{"compound": "fully OH-capped Si(111) (1:1 ratio of OH to top-layer Si)", "system": "etch step (*Si)3Si(OH) + HBr(g) → (*Si)3SiBr + H2O(g) (HBr replacing OH), lateral cell size: 1.15 nm²", "method": "r2SCAN+rVV10", "remark": "this method missed its lab check on barriers; a higher saddle may lie on the way; the saddle covers only a later part of the step", "activation energy relative to the start of the reaction path [eV]": 0.58, "transition state energy ETS referenced to the free reactants [eV]": -0.08}
{"compound": "methylated amorphous SiO2 (a model of SiOCH), with 2.8 Si-CH3 and 1.4 OH per nm²", "system": "reaction O-H* + WCl5 → O-WCl4* + HCl, 1.45 nm² cell", "method": "r2SCAN+rVV10", "remark": "this method missed its lab check on barriers; one patch of a glass that a learned potential made; the slab may have a lower form", "surface reaction barrier starting from the adsorbed state [eV]": 0.64, "ΔETS (vs. separated reactants) [eV]": -0.28}
{"compound": "a-Si3N4 slab terminated by NH2 (4.3 nm⁻²) and NH (4.3 nm⁻²)", "system": "reaction N-H* + MoO2Br2 → N-MoO2Br* + HBr, 1.16 nm² periodic slab model", "method": "r2SCAN+rVV10", "remark": "this method missed its lab check on barriers; its edge-sharing tetrahedra may be unusually reactive; one patch of a glass that a learned potential made; the slab has a lower form", "surface reaction barrier starting from the adsorbed state [eV]": 0.52, "ΔETS (vs. separated reactants) [eV]": -1.00}
{"compound": "Si0.5Ge0.5(100)-(2×1):H (1 H per dimer atom)", "system": "reaction Si-H* + PH3 → Si-PH2* + H2, 1.22 nm² periodic slab model", "method": "ωB97M-V//r2SCAN+rVV10", "remark": "r2SCAN+rVV10 missed its lab check on barriers; one random arrangement of the alloy", "surface reaction barrier starting from the adsorbed state [eV]": 2.58, "ΔETS (vs. separated reactants) [eV]": 2.28}
{"compound": "amorphous HfO2 surface with an OH density of 6.7 nm⁻²", "system": "reaction [C5H7O2]* + Hf(OtBu)4 → OtBu* + [C5H7O2]Hf(OtBu)3* (Hf(OtBu)4 = tetrakis(tert-butoxo)hafnium) at a full inhibitor layer of acetylacetone (enol) (bound by Hacac + OH* → C5H7O2* + H2O; 3.3 per nm²), less one molecule per cell,, 1.19 nm² periodic slab model", "method": "optB88-vdW//r2SCAN+rVV10", "remark": "not checked against measurements; an unconfirmed saddle; crowded by its periodic images; one patch of a glass that a learned potential made", "surface reaction barrier starting from the adsorbed state [eV]": 1.84}